Computed values

crystal, space group, case, expt., functional, result
ordered In0.5Ga0.5P0.5As0.5, R3m, "(11-20) slab, 4.1 Å slab", -, GGA-PBE, electron affinity 3.6 eV
Au2Ni3Sn2, C2/m, "(001) surface, 10.0 Å film", -, AM05, N(E) within ~0.2 eV of E_F 0.746 states/eV per atom
half-Heusler ScNiSb, -, "(110) slab, 6.4 Å slab", -, r²SCAN, work function Φ 4.0 eV
SnSiGe2, R3m, "B substituting for Si, 1 in 7", -, GGA-PBE, lattice parameter a 4.106 angstrom; lattice parameter c 20.53 angstrom; average nearest-neighbor distance at the 4-coordinate dopant site 2.192 angstrom; ΔV_atom/V_atom -3.296 %
Ni, -, "(001) film, about 9 Å thick, with Pd for the outermost Ni", -, GGA-PBEsol, magnetic moment per atom 0.5 μ_B/atom
2H-SiC, -, "C_Si[0] center, C-rich chemical potentials, 36 atoms per supercell, biaxial ε_∥ = -0.75% in (0001)", -, GGA-PBEsol, defect formation energy 2.8 eV
LiSbF2Br2, Pmn21, "(100) surface, 3.9 Å film", -, PBE0@PBE, electron affinity 3.0 eV
zincblende GaAs, -, "(110) slab, 10.0 Å slab", "electron affinity = 4.07 eV (single crystal, (110) face, photoelectric threshold minus gap)", GGA-PBE, electron affinity 4.2 eV
La2Pt3Pd3, P-4m2, "Va_Pd[0] center (next to 4 La, 4 Pd and 4 Pt), 32-site supercell, all Δμ = 0 relative to the elemental phases", -, DFT-LDA, defect formation energy 1.4 eV
InYAl2N4, P3m1, -, -, PBE0@PBE, calculated bandgap 3.1 eV
D019 Ti3Sn, P63/mmc, "(0001) surface, 4.7 Å film", -, PW91, N(E) within ~0.2 eV of E_F 1.988 states/eV per atom
SrZn2N2, P-3m1, "(11-20) slab, 3.6 Å slab", -, PBE+D3, ionization potential 3.1 eV